compound, space group, case, functional, remark, hole mass (harmonic mean over directions) [m_e]
ilmenite-type ZnGeO3, R-3, +0.75% shear strain between [0001] and [1-100], AK13, doubtful, 2.329